Calculated properties

Q: What does r2SCAN+rVV10 give for the reaction Si-H* + SiMe3Cl → Si-Cl* + SiHMe3 (ligand's swap with surface hydrogen) on Si(100) (2×1) surface with two H per dimer, one on each dimer atom (1.18 nm² surface cell) (remark: not checked against measurements)?
A: The E_ads before reaction (negative = bound) is -0.29 eV, the net reaction energy including product desorption, from separated reactants to separated products is 0.23 eV, the ΔE_rxn from the separated reactants to the adsorbed products, prior to desorption is -0.04 eV and the desorption energy of the gas-phase product is 0.27 eV.

Task: estimate the ωB97M-V//r2SCAN+rVV10 result for the reaction O-H* + Si(nPr)Cl3 → O-Si(nPr)Cl2* + HCl (first ligand exchange) on OH-covered a-SiO2 with 4.1 OH nm⁻² (1.45 nm² surface cell) (remark: not checked against measurements; one patch of a glass that a learned potential made).
Answer: E_ads before reaction (negative = bound) -0.88 eV, net reaction energy including product desorption, from separated reactants to separated products -0.43 eV, reaction energy at the most stable site found, from separated reactants to separated products -0.76 eV, ΔE_rxn from the separated reactants to the adsorbed products, prior to desorption -0.70 eV and desorption energy of the gas-phase product 0.27 eV

Task: estimate the HSE06-D3(BJ)//r2SCAN+rVV10 with a CCSD(T) cluster correction result for the reaction H2(g) + Cl* → H* + HCl(g) (exchange with a surface group; the two bonds swap partners) at a surface Ge atom next to Si on Cl-passivated Si(001)-(2×1) (2.36 nm² surface cell) (remark: not checked against measurements).
Answer: E_ads before reaction (negative = bound) -0.04 eV

Q: What does rev-vdW-DF2//r2SCAN+rVV10 give for the reaction AlCl3(g) → AlCl2* + Cl* (dissociative adsorption; AlCl2 goes to the C atom and Cl to the Si atom) at an atom of a step's edge and the lower terrace's nearest (bare C and bare Si) on otherwise H-terminated 4H-SiC(0001) with bilayer steps (2.62 nm² surface cell) (remark: not checked against measurements)?
A: The E_ads before reaction (negative = bound) is -3.59 eV.

Task: estimate the RPBE//r2SCAN+rVV10 result for the etch step (*N)2(*NH)SiF + HF(g) → (*N)2SiF2···*NH2 (HF adding across the Si-N back bond (to *NH)) on β-Si3N4(0001) surface with 6.0 F atoms and 6.0 NH groups per nm² (1.50 nm² surface cell) (remark: not checked against measurements).
Answer: adsorption energy E_ads before reaction (negative = exothermic) 0.01 eV and reaction energy ΔEr (product relative to isolated reactants) 0.77 eV

Q: What does HSE06-D3(BJ)//r2SCAN+rVV10 give for the reaction BH3(g) → BH2* + H* (dissociative adsorption) at the two atoms of one dimer (bare Ge and bare Ge) on otherwise Cl-covered Ge(001)-2×1 (2.56 nm² cell) (remark: not checked against measurements)?
A: The E_ads before reaction (negative = bound) is -1.45 eV.

Task: estimate the RPBE//r2SCAN+rVV10 result for the reaction Mg(C5H5)2(g) + H* → MgC5H5* + C5H6(g) (exchange with a surface group; the molecule's C atom bonds to the surface group's H atom, and the rest of the molecule stays on the surface) at a surface N adatom on In0.25Ga0.75N (0001) growth surface, 2×2, with N adatoms and H surface coverage (1.11 nm² surface cell) (remark: not checked against measurements; one random arrangement of the alloy).
Answer: E_ads before reaction (negative = bound) 0.06 eV, net reaction energy including product desorption, from separated reactants to separated products 0.75 eV, ΔE_rxn from the separated reactants to the adsorbed products, prior to desorption 1.18 eV and desorption energy of the gas-phase product -0.43 eV